DFT results

We ran r2SCAN+rVV10 on SrCaZnSbAs in Cmc21, no. 36 and found that its lattice vibrational free energy at 50 K is 24 meV per atom, its lattice vibrational free energy at 100 K is 19 meV per atom, its lattice vibrational free energy at 200 K is -4 meV per atom, its lattice vibrational free energy at 298 K is -39 meV per atom, its lattice vibrational free energy at 600 K is -189 meV per atom and its lattice vibrational free energy at 1000 K is -449 meV per atom. When mobile holes (h⁺) in B20 PdGa is calculated with r2SCAN+SOC (remark: The undoped crystal's own electrons and holes change the coefficient by 10 μV/K or more up to 10²¹ per cm³ at 300 K, up to 10²¹ at 600 K and up to 10²¹ at 900 K, and the second set's often at heavier doping and lower temperature too. Those values hang on the overlap, and on giving electrons and holes the same relaxation time. HSE06 gives these bands no gap), the maximum power factor per unit relaxation time (PF/τ) at 300 K is 4.7 ×10¹⁰ W/(m K² s), the maximum power factor per unit relaxation time (PF/τ) at 600 K is 13 ×10¹⁰ W/(m K² s) and the maximum power factor per unit relaxation time (PF/τ) at 900 K is 20 ×10¹⁰ W/(m K² s). When electrons in antiperovskite Mg3AsN in Pm-3m is calculated with HSE06+SOC, the Seebeck coefficient α for a doping density of 1e+18/cm³ at 300 K is -490 uV/K, the Seebeck coefficient α for a doping density of 1e+19/cm³ at 300 K is -295 uV/K, the Seebeck coefficient α for a doping density of 1e+20/cm³ at 300 K is -127 uV/K and the Seebeck coefficient α for a doping density of 1e+21/cm³ at 300 K is -34 uV/K. We ran r2SCAN+SOC on rhombohedral indium(II) selenide (remark: The undoped crystal's own electrons and holes change the coefficient by 10 μV/K or more up to 10¹⁸ per cm³ at 900 K, and the second set's often at heavier doping and lower temperature too. Those values hang on the gap, and on giving electrons and holes the same relaxation time. r2SCAN usually makes a gap too narrow. HSE06 gives these bands a gap of 1.13 eV) and found that its equilibrium electron-hole pair density of the undoped crystal at 600 K is 4.2e+15 per cm³ and its equilibrium electron-hole pair density of the undoped crystal at 900 K is 1.2e+17 per cm³. We ran HSE06+SOC on electrons as charge carriers in ordered Ge0.25Si0.75O2 in P3221, no. 154 and found that its Seebeck coefficient α for a doping density of 1e+18/cm³ at 600 K is -502 uV/K, its Seebeck coefficient α for a doping density of 1e+19/cm³ at 600 K is -306 uV/K and its Seebeck coefficient α for a doping density of 1e+20/cm³ at 600 K is -131 uV/K. We ran r2SCAN+rVV10 on Rb2TlBi in P21/m, no. 11 (temp. 300 K) and found that its frequency at which the normalised accumulated lattice thermal conductivity for 100 nm crystallites reaches 50% is 21 cm-1 and its frequency at which the normalised accumulated lattice thermal conductivity for 100 nm crystallites reaches 90% is 55 cm-1. When K2Mg(SeO3)2 in R-3m, no. 166 (temp. 300 K) is calculated with r²SCAN, the cubic force at classical thermal amplitudes (% of harmonic) is 17, the 4ph percentage of the scattering rate of heat-carrying modes is 25 and the wave-like tunneling share of κL in percent is 17. We ran HSE on electrons as charge carriers in Ba3Tb2O5Cl2 in I4/mmm, no. 139 and found that its Seebeck coefficient α for a doping density of 1e+18/cm³ at 600 K is -538 uV/K, its Seebeck coefficient α for a doping density of 1e+19/cm³ at 600 K is -342 uV/K, its Seebeck coefficient α for a doping density of 1e+20/cm³ at 600 K is -158 uV/K and its Seebeck coefficient α for a doping density of 1e+21/cm³ at 600 K is -50 uV/K. We ran r²SCAN on Rb5Li6B11O22 in C2, no. 5 (remark: signs depend on the cell's orientation) and found that its e34 coefficient is -0.18 C/m² and its e36 coefficient is 0.09 C/m². When mobile holes (h⁺) in CaB2S3O13 in P21/m, no. 11 is calculated with r2SCAN+SOC (remark: The holes are so heavy that they may hop rather than move in bands, which the calculation assumes), the Seebeck coefficient α for a doping density of 1e+18/cm³ at 600 K is 815 uV/K, the Seebeck coefficient α for a doping density of 1e+19/cm³ at 600 K is 616 uV/K, the Seebeck coefficient α for a doping density of 1e+20/cm³ at 600 K is 418 uV/K and the Seebeck coefficient α for a doping density of 1e+21/cm³ at 600 K is 222 uV/K. We ran r²SCAN on NaP2 in C2/m, no. 12 (temp. 600 K) and found that its lattice contribution to the thermal conductivity is 1.5 W m⁻¹ K⁻¹, its lattice thermal conductivity κl in the absence of isotopic disorder is 1.5 W m⁻¹ K⁻¹, its lattice thermal conductivity κL for 100 nm grains is 1.4 W m⁻¹ K⁻¹, its thermal diffusivity α (lattice only) is 0.80 mm²/s, its isochoric heat capacity per unit volume is 1.88 MJ/(m³ K) and its heat-capacity-weighted relative anharmonic linewidth (% of phonon frequency) is 7.5. We ran r²SCAN on Sc6Ru5Si in Cmmm and found that its temperature coefficient of resistance (TCR) at 300 K is 0.37 % per K, its volume resistivity at 77 K is 1.8 μΩ cm, its electrical resistivity ρ at 300 K of a 8 nm wire oriented along the most favourable of the three axes is 16 μΩ cm, its current-weighted MFP at 300 K is 13 nm, its Drude relaxation time at 300 K is 19 fs and its electronic thermal conductivity from the Wiedemann–Franz law at 300 K is 58 W m⁻¹ K⁻¹. When mobile holes (h⁺) in BaBi2O6 in P-31m, no. 162 is calculated with HSE06+SOC, the Seebeck coefficient α for a doping density of 1e+18/cm³ at 300 K is 791 uV/K, the Seebeck coefficient α for a doping density of 1e+19/cm³ at 300 K is 593 uV/K, the Seebeck coefficient α for a doping density of 1e+20/cm³ at 300 K is 395 uV/K and the Seebeck coefficient α for a doping density of 1e+21/cm³ at 300 K is 202 uV/K. When Sr2BN2F in Pnma, no. 62 (temp. 300 K) is calculated with r²SCAN, the κ-weighted median phonon group velocity for transport along the most conductive direction is 1.9 km/s and the median relaxation time τ of the heat carriers in the direction of maximum thermal conductivity is 5.3 ps. We ran r2SCAN+rVV10 on hydronium nitrate ((H3O)NO3) in Pna21, no. 33 (remark: without LO-TO splitting) and found that its ω_max(Γ) is 2963 cm-1. When mobile holes (h⁺) in B1 indium(III) nitride is calculated with HSE06+SOC, the Seebeck coefficient α for a doping density of 1e+18/cm³ at 600 K is 826 uV/K, the Seebeck coefficient α for a doping density of 1e+19/cm³ at 600 K is 629 uV/K, the Seebeck coefficient α for a doping density of 1e+20/cm³ at 600 K is 430 uV/K and the Seebeck coefficient α for a doping density of 1e+21/cm³ at 600 K is 232 uV/K.